Calculated properties

## Si7Ge (space group P-43m), neutral Ge vacancy, 32-atom cell
vdW-DF-cx results
theoretical gap between filled and empty levels: 0.000 eV

## (010)-oriented monoclinic Ga2S3 surface (space group Cc, #9), 9.6 Å thick film
HSE06@PBE results
theoretical band gap: 2.98 eV
expt.: bulk Ga2S3 (Cc): band gap 2.8 eV

## (010)-oriented Cd2ZnSeTe2 surface (space group Imm2, #44), 4.3 Å thick film
DFT (LDA) results
mean distance to the nearest neighbour: 2.559 Å
distance between the film's outermost nuclei: 3.098 Å
shortest distance between two atoms: 2.454 Å

## fluorite-type PtAl2 (space group Fm-3m)
DFT (LDA) results
density of states within about 0.2 eV of the Fermi level: 0.398 states/eV per atom
mean Fermi velocity: 9.840 10⁵ m/s

## Fe-Ni compound Fe2Ni (space group I4/mmm, #139)
hybrid DFT (HSE06) results
largest spin moment on one atom: 3.151 μB

## Ta3Ti5Si8 (space group Pmm2)
DFT-PBEsol results
remark: doubtful: it includes the strain energy of another functional's geometry
energy of formation: -0.50 eV per atom

## Co2AlGa (space group P4/mmm)
PET-OMat-S (machine-learned potential) results
volume: 11.8 Å³ per atom

## InGaAlSb3 (space group Imm2), (010) surface, 6.7 Å film
PBE+D3(BJ) results
remark: doubtful
work function: 4.62 eV